Computed values

Formula & Symmetry & System & Functional & Mean-field Curie temperature by linear response [K] & Curie-Weiss temperature by linear response [K] \\
\hline
Fe3Co2Ir3 & P4/mmm & transition: Curie & r²SCAN linear response & 2647 & 1919 \\